Relaxed structures from a DFT study of W on Si's site at the C core of the 90° Shockley partial in SiC (F-43m)

They can include metastable forms and reference structures, such as a clean host or a free molecule. Learned potentials proposed many of the starting structures, and made any amorphous part.

The defect in the perfect supercell (C288Si287W, charge -2, net moment 2 μB), relaxed in r2SCAN:
576
Lattice="16.0065 -15.0911 0 16.0065 15.0911 0 0 0 12.3218" pbc="T T T"
C 16.007 -13.205 0
Si 17.785 -12.577 0.001
C 12.449 -10.687 0.001
C 17.782 -10.691 0.001
Si 14.227 -10.06 0.001
Si 19.56 -10.064 0
C 8.892 -8.173 0
C 14.226 -8.174 0.001
C 19.556 -8.178 0.001
Si 21.333 -7.55 0.002
Si 10.67 -7.545 0
Si 16.004 -7.547 0.001
C 10.67 -5.659 0
C 16.002 -5.661 0.001
C 21.312 -5.662 0.012
Si 7.115 -5.03 0
Si 12.448 -5.031 0
Si 17.78 -5.032 0.002
Si 23.084 -5.034 0.018
C 7.115 -3.144 0
C 12.449 -3.146 0
C 17.783 -3.145 0
C 23.117 -3.143 0.003
C 28.46 -3.143 0
Si 3.559 -2.516 0
Si 8.893 -2.516 0
Si 14.228 -2.517 0
Si 19.562 -2.516 0.001
Si 24.889 -2.482 0.015
C 3.558 -0.63 0
C 8.893 -0.631 0
C 14.229 -0.632 0
C 19.563 -0.629 0
C 24.892 -0.601 0.011
C 30.238 -0.627 0.001
Si 0.002 0 0.001
Si 5.336 -0.002 0.001
Si 10.672 -0.003 0
Si 16.007 -0.002 0
Si 21.341 0.001 0.001
Si 26.678 0.01 0.002
C 5.335 1.883 0.001
C 10.672 1.883 0
C 16.007 1.884 0
C 21.342 1.888 0
C 26.677 1.894 0.001
Si 7.114 2.511 0.001
Si 12.451 2.51 0
Si 17.785 2.514 0
Si 23.119 2.52 0.001
Si 28.457 2.519 0
C 7.112 4.396 0
C 12.452 4.395 0.001
C 17.786 4.401 0
C 23.119 4.405 0.001
Si 8.892 5.023 0.002
Si 14.229 5.027 0.001
Si 19.564 5.03 0
Si 24.898 5.033 0.001
C 8.891 6.909 0.003
C 14.23 6.914 0
C 19.565 6.917 0
Si 10.683 7.512 0.021
Si 16.009 7.544 0
Si 21.343 7.546 0
C 16.013 9.431 0.001
C 21.344 9.432 0
Si 12.482 10.057 0.02
Si 17.79 10.06 0
C 17.788 11.947 0
Si 14.233 12.577 0.001
C 10.736 9.38 0.116
Si 15.117 -12.576 1.541
C 15.116 -10.69 1.541
C 20.452 -10.691 1.54
Si 11.559 -10.059 1.541
Si 16.894 -10.062 1.541
C 11.559 -8.174 1.541
C 16.892 -8.176 1.541
C 22.229 -8.176 1.54
Si 8.003 -7.545 1.54
Si 13.337 -7.546 1.541
Si 18.669 -7.547 1.542
C 8.004 -5.659 1.54
C 13.337 -5.66 1.541
C 18.662 -5.661 1.545
C 24.006 -5.661 1.545
Si 9.782 -5.031 1.54
Si 15.114 -5.032 1.541
Si 20.436 -5.031 1.548
C 4.448 -3.144 1.54
C 9.782 -3.145 1.54
C 15.116 -3.146 1.54
C 20.448 -3.143 1.543
C 25.787 -3.143 1.542
Si 6.226 -2.516 1.541
Si 11.56 -2.517 1.54
Si 16.894 -2.517 1.54
Si 22.227 -2.513 1.543
Si 27.567 -2.516 1.54
C 0.891 -0.629 1.541
C 6.226 -0.63 1.541
C 11.561 -0.631 1.54
C 16.895 -0.63 1.54
C 22.229 -0.626 1.542
C 27.566 -0.628 1.54
Si 2.669 0 1.541
Si 8.004 -0.002 1.541
Si 13.34 -0.004 1.54
Si 18.674 0 1.54
Si 24.004 0.014 1.547
Si 29.345 0 1.54
C 2.668 1.886 1.541
C 8.004 1.883 1.541
C 13.341 1.882 1.54
C 18.674 1.886 1.54
C 24.006 1.897 1.544
C 29.345 1.886 1.54
Si 4.446 2.514 1.54
Si 9.783 2.51 1.541
Si 15.118 2.512 1.54
Si 20.452 2.516 1.54
Si 25.787 2.52 1.542
C 9.784 4.395 1.542
C 15.119 4.399 1.54
C 20.453 4.402 1.54
C 25.787 4.405 1.541
Si 6.224 5.029 1.54
Si 11.567 5.014 1.548
Si 16.897 5.029 1.54
Si 22.231 5.033 1.541
C 16.899 6.915 1.54
C 22.232 6.918 1.54
Si 8.002 7.544 1.541
Si 13.347 7.539 1.545
Si 18.677 7.545 1.54
C 18.679 9.431 1.54
Si 15.133 10.059 1.547
Si 20.456 10.061 1.54
C 15.122 11.947 1.542
Si 16.899 12.576 1.541
Si 25.789 -5.034 1.574
C 11.574 6.891 1.556
C 13.365 9.427 1.556
C 16.006 -13.206 3.081
Si 17.785 -12.577 3.081
C 12.448 -10.69 3.081
C 17.784 -10.691 3.081
Si 14.226 -10.062 3.081
Si 19.563 -10.062 3.081
C 8.892 -8.173 3.081
C 14.226 -8.176 3.081
C 19.561 -8.175 3.081
Si 10.67 -7.545 3.081
Si 16.003 -7.547 3.081
Si 21.34 -7.546 3.081
C 10.67 -5.66 3.081
C 16.001 -5.661 3.082
C 21.336 -5.659 3.082
Si 7.116 -5.03 3.08
Si 12.448 -5.032 3.081
Si 17.777 -5.032 3.083
Si 23.116 -5.031 3.084
C 7.115 -3.144 3.081
C 12.449 -3.146 3.081
C 17.782 -3.145 3.081
C 23.118 -3.143 3.081
C 28.457 -3.146 3.08
Si 3.56 -2.515 3.081
Si 8.893 -2.516 3.081
Si 14.227 -2.518 3.08
Si 19.56 -2.514 3.082
Si 24.896 -2.512 3.082
C 3.559 -0.629 3.081
C 8.893 -0.63 3.081
C 14.229 -0.633 3.08
C 19.561 -0.628 3.081
C 24.896 -0.625 3.082
C 30.235 -0.63 3.081
Si 0.001 -0.001 3.081
Si 5.337 0 3.081
Si 10.672 -0.003 3.081
Si 16.006 -0.002 3.08
Si 21.339 0.002 3.082
Si 26.676 0.001 3.081
C 5.336 1.886 3.081
C 10.673 1.882 3.081
C 16.008 1.884 3.08
C 21.34 1.889 3.081
C 26.676 1.887 3.081
Si 7.115 2.514 3.081
Si 12.453 2.507 3.083
Si 17.785 2.514 3.08
Si 23.118 2.521 3.083
Si 28.455 2.515 3.081
C 7.115 4.401 3.081
C 12.455 4.389 3.085
C 17.787 4.4 3.08
C 23.119 4.406 3.082
Si 8.894 5.028 3.081
Si 14.232 5.025 3.082
Si 19.564 5.031 3.08
Si 24.898 5.033 3.081
C 8.895 6.915 3.081
C 14.236 6.911 3.083
C 19.566 6.917 3.08
Si 10.676 7.54 3.085
Si 16.012 7.543 3.082
Si 21.343 7.547 3.08
C 10.677 9.428 3.1
C 16.019 9.43 3.084
C 21.345 9.433 3.08
Si 12.456 10.058 3.085
Si 17.793 10.06 3.082
C 17.789 11.947 3.081
Si 14.23 12.575 3.081
Si 15.117 -12.577 4.621
C 15.116 -10.691 4.621
C 20.453 -10.69 4.621
Si 11.559 -10.061 4.621
Si 16.895 -10.062 4.621
C 11.559 -8.175 4.621
C 16.893 -8.175 4.621
C 22.231 -8.175 4.621
Si 8.003 -7.544 4.621
Si 13.336 -7.547 4.621
Si 18.672 -7.546 4.621
C 8.004 -5.658 4.621
C 13.335 -5.66 4.621
C 18.669 -5.66 4.621
C 24.008 -5.659 4.622
Si 9.782 -5.031 4.621
Si 15.112 -5.032 4.621
Si 20.448 -5.03 4.621
Si 25.789 -5.031 4.621
C 4.449 -3.144 4.621
C 9.782 -3.145 4.621
C 15.115 -3.146 4.621
C 20.45 -3.144 4.621
C 25.787 -3.143 4.62
Si 6.227 -2.515 4.621
Si 11.56 -2.517 4.621
Si 16.893 -2.516 4.621
Si 22.228 -2.514 4.621
Si 27.567 -2.517 4.621
C 0.89 -0.63 4.621
C 6.226 -0.629 4.621
C 11.561 -0.632 4.621
C 16.895 -0.63 4.621
C 22.229 -0.627 4.621
C 27.566 -0.629 4.621
Si 2.669 0 4.621
Si 8.005 -0.001 4.621
Si 13.341 -0.006 4.621
Si 18.672 0 4.621
Si 24.007 0.004 4.621
Si 29.345 -0.001 4.621
C 2.668 1.886 4.621
C 8.004 1.885 4.621
C 13.342 1.878 4.621
C 18.673 1.886 4.621
C 24.007 1.89 4.621
C 29.345 1.886 4.621
Si 4.447 2.515 4.621
Si 9.784 2.512 4.621
Si 15.119 2.511 4.621
Si 20.451 2.517 4.621
Si 25.787 2.517 4.621
C 9.784 4.399 4.621
C 15.122 4.396 4.621
C 20.452 4.403 4.621
C 25.787 4.403 4.621
Si 6.225 5.03 4.621
Si 11.565 5.023 4.621
Si 16.899 5.028 4.621
Si 22.23 5.034 4.621
C 11.567 6.909 4.621
C 16.902 6.914 4.621
C 22.231 6.92 4.621
Si 8.004 7.545 4.621
Si 13.345 7.541 4.621
Si 18.678 7.545 4.621
C 13.348 9.428 4.621
C 18.683 9.431 4.621
Si 15.125 10.058 4.621
Si 20.458 10.061 4.621
C 15.12 11.945 4.621
Si 16.898 12.575 4.621
C 10.675 9.427 6.141
C 16.006 -13.206 6.161
Si 17.785 -12.577 6.161
C 12.448 -10.69 6.161
C 17.784 -10.69 6.161
Si 14.227 -10.062 6.161
Si 19.563 -10.062 6.161
C 8.892 -8.173 6.161
C 14.226 -8.176 6.161
C 19.561 -8.175 6.161
Si 10.67 -7.545 6.161
Si 16.003 -7.547 6.161
Si 21.34 -7.546 6.161
C 10.67 -5.659 6.161
C 16.001 -5.661 6.16
C 21.337 -5.659 6.16
Si 7.115 -5.03 6.161
Si 12.448 -5.032 6.161
Si 17.778 -5.031 6.159
Si 23.116 -5.03 6.16
C 7.115 -3.144 6.161
C 12.449 -3.146 6.161
C 17.782 -3.145 6.16
C 23.118 -3.143 6.16
C 28.458 -3.146 6.161
Si 3.56 -2.515 6.161
Si 8.893 -2.516 6.161
Si 14.227 -2.518 6.162
Si 19.56 -2.515 6.16
Si 24.897 -2.511 6.158
C 3.559 -0.629 6.161
C 8.893 -0.63 6.161
C 14.229 -0.633 6.162
C 19.561 -0.628 6.16
C 24.896 -0.624 6.16
C 30.235 -0.63 6.161
Si 0 -0.001 6.161
Si 5.337 0 6.161
Si 10.672 -0.003 6.161
Si 16.006 -0.002 6.162
Si 21.339 0.002 6.16
Si 26.676 0.001 6.161
C 5.336 1.886 6.161
C 10.673 1.882 6.161
C 16.008 1.884 6.162
C 21.34 1.888 6.16
C 26.676 1.888 6.161
Si 7.115 2.514 6.161
Si 12.453 2.507 6.16
Si 17.785 2.514 6.162
Si 23.118 2.521 6.159
Si 28.455 2.515 6.161
C 7.115 4.401 6.161
C 12.456 4.39 6.157
C 17.787 4.4 6.162
C 23.118 4.406 6.16
Si 8.894 5.028 6.161
Si 14.232 5.025 6.16
Si 19.564 5.03 6.161
Si 24.898 5.032 6.161
C 8.894 6.915 6.161
C 14.235 6.911 6.159
C 19.566 6.917 6.162
Si 10.675 7.539 6.157
Si 16.012 7.543 6.16
Si 21.343 7.547 6.161
C 16.02 9.43 6.157
C 21.345 9.433 6.161
Si 12.456 10.058 6.157
Si 17.793 10.06 6.159
C 17.789 11.947 6.16
Si 14.23 12.575 6.161
Si 15.117 -12.576 7.701
C 15.116 -10.69 7.701
C 20.452 -10.691 7.702
Si 11.559 -10.059 7.701
Si 16.894 -10.062 7.701
C 11.559 -8.174 7.701
C 16.892 -8.176 7.701
C 22.23 -8.175 7.702
Si 8.003 -7.545 7.701
Si 13.337 -7.546 7.701
Si 18.669 -7.547 7.7
C 8.004 -5.659 7.702
C 13.337 -5.66 7.701
C 18.663 -5.661 7.697
C 24.007 -5.659 7.7
Si 9.782 -5.031 7.702
Si 15.114 -5.032 7.701
Si 20.437 -5.031 7.695
Si 25.791 -5.031 7.668
C 4.448 -3.144 7.701
C 9.782 -3.145 7.701
C 15.116 -3.146 7.702
C 20.448 -3.144 7.699
C 25.788 -3.14 7.697
Si 6.226 -2.516 7.701
Si 11.56 -2.517 7.702
Si 16.894 -2.517 7.701
Si 22.227 -2.513 7.699
Si 27.568 -2.515 7.701
C 0.891 -0.629 7.701
C 6.226 -0.63 7.701
C 11.561 -0.631 7.702
C 16.895 -0.63 7.702
C 22.228 -0.626 7.699
C 27.566 -0.628 7.702
Si 2.669 0 7.701
Si 8.004 -0.002 7.701
Si 13.34 -0.004 7.702
Si 18.674 0 7.702
Si 24.003 0.015 7.694
Si 29.346 0 7.702
C 2.668 1.886 7.701
C 8.004 1.883 7.701
C 13.341 1.882 7.702
C 18.674 1.886 7.702
C 24.006 1.897 7.697
C 29.345 1.887 7.701
Si 4.447 2.514 7.701
Si 9.783 2.511 7.701
Si 15.118 2.512 7.702
Si 20.452 2.516 7.701
Si 25.787 2.52 7.7
C 9.784 4.396 7.7
C 15.119 4.399 7.702
C 20.453 4.402 7.702
C 25.787 4.405 7.701
Si 6.224 5.029 7.702
Si 11.567 5.015 7.695
Si 16.897 5.029 7.702
Si 22.231 5.033 7.701
C 11.573 6.893 7.686
C 16.899 6.915 7.702
C 22.232 6.918 7.701
Si 8.003 7.544 7.702
Si 13.347 7.539 7.697
Si 18.677 7.545 7.702
C 13.366 9.427 7.686
C 18.679 9.431 7.701
Si 15.134 10.059 7.694
Si 20.456 10.061 7.701
C 15.123 11.947 7.7
Si 16.9 12.576 7.7
C 10.741 9.387 9.126
C 16.007 -13.205 9.241
Si 17.785 -12.577 9.241
C 12.449 -10.687 9.241
C 17.782 -10.691 9.241
Si 14.227 -10.06 9.242
Si 19.56 -10.064 9.242
C 8.892 -8.173 9.242
C 14.226 -8.174 9.241
C 19.556 -8.178 9.241
Si 21.333 -7.551 9.24
Si 10.67 -7.545 9.242
Si 16.004 -7.546 9.242
C 10.67 -5.659 9.242
C 16.002 -5.661 9.241
C 21.313 -5.663 9.231
Si 7.115 -5.03 9.242
Si 12.449 -5.031 9.242
Si 17.779 -5.032 9.241
Si 23.085 -5.033 9.227
C 7.115 -3.144 9.242
C 12.449 -3.146 9.242
C 17.783 -3.145 9.242
C 23.117 -3.142 9.239
C 28.462 -3.141 9.239
Si 3.559 -2.516 9.242
Si 8.893 -2.516 9.242
Si 14.228 -2.517 9.242
Si 19.562 -2.516 9.241
Si 24.89 -2.481 9.224
C 3.558 -0.63 9.241
C 8.893 -0.63 9.242
C 14.229 -0.632 9.242
C 19.563 -0.629 9.242
C 24.89 -0.6 9.23
C 30.238 -0.626 9.242
Si 0.002 0.001 9.241
Si 5.336 -0.002 9.241
Si 10.672 -0.003 9.242
Si 16.007 -0.002 9.242
Si 21.341 0.001 9.241
Si 26.678 0.009 9.24
C 5.335 1.884 9.242
C 10.672 1.883 9.242
C 16.007 1.884 9.242
C 21.342 1.888 9.242
C 26.677 1.894 9.241
Si 7.114 2.511 9.241
Si 12.451 2.51 9.242
Si 17.785 2.514 9.242
Si 23.119 2.52 9.241
Si 28.457 2.519 9.242
C 7.113 4.396 9.241
C 12.452 4.395 9.241
C 17.786 4.401 9.242
C 23.119 4.405 9.241
Si 8.893 5.024 9.241
Si 14.229 5.027 9.242
Si 19.564 5.03 9.242
Si 24.898 5.033 9.241
C 8.892 6.912 9.242
C 14.23 6.914 9.241
C 19.565 6.917 9.242
Si 10.684 7.515 9.222
Si 16.009 7.544 9.242
Si 21.343 7.546 9.242
C 16.013 9.431 9.241
C 21.344 9.432 9.242
Si 12.484 10.06 9.221
Si 17.79 10.06 9.242
C 17.788 11.947 9.241
Si 14.234 12.578 9.24
Si 15.12 -12.572 10.782
C 15.117 -10.687 10.782
C 20.445 -10.699 10.782
Si 11.56 -10.059 10.782
Si 16.895 -10.061 10.782
C 11.559 -8.173 10.782
C 16.892 -8.175 10.782
C 22.209 -8.198 10.781
Si 8.003 -7.545 10.782
Si 13.337 -7.546 10.782
Si 18.669 -7.548 10.782
C 8.004 -5.659 10.782
C 13.337 -5.66 10.782
C 18.666 -5.661 10.782
C 23.873 -5.711 10.786
Si 9.782 -5.031 10.782
Si 15.115 -5.032 10.782
Si 20.441 -5.032 10.783
W 25.787 -5.032 10.782
C 4.448 -3.144 10.782
C 9.782 -3.145 10.782
C 15.116 -3.146 10.782
C 20.451 -3.145 10.782
C 25.79 -2.999 10.777
Si 6.226 -2.516 10.782
Si 11.56 -2.517 10.782
Si 16.895 -2.517 10.782
Si 22.23 -2.515 10.782
Si 27.587 -2.482 10.78
C 0.89 -0.63 10.782
C 6.225 -0.63 10.782
C 11.561 -0.631 10.782
C 16.896 -0.63 10.782
C 22.231 -0.628 10.782
C 27.581 -0.601 10.783
Si 2.668 -0.002 10.782
Si 8.004 -0.002 10.782
Si 13.34 -0.003 10.782
Si 18.674 -0.001 10.782
Si 24.006 0.01 10.781
Si 29.355 0.013 10.782
C 2.666 1.883 10.782
C 8.004 1.883 10.782
C 13.34 1.882 10.782
C 18.675 1.886 10.782
C 24.008 1.895 10.782
C 29.35 1.896 10.781
Si 4.443 2.51 10.782
Si 9.783 2.511 10.782
Si 15.118 2.513 10.782
Si 20.453 2.516 10.782
Si 25.788 2.52 10.782
C 9.783 4.397 10.782
C 15.119 4.399 10.782
C 20.453 4.402 10.782
C 25.788 4.405 10.782
Si 6.215 5.016 10.781
Si 11.563 5.023 10.782
Si 16.897 5.029 10.782
Si 22.231 5.032 10.782
C 11.563 6.91 10.782
C 16.898 6.915 10.782
C 22.232 6.918 10.782
Si 7.978 7.514 10.784
Si 13.341 7.543 10.782
Si 18.676 7.545 10.782
C 13.345 9.431 10.782
C 18.678 9.431 10.782
Si 15.124 10.06 10.782
Si 20.455 10.061 10.782
C 15.12 11.947 10.781
Si 16.899 12.575 10.782
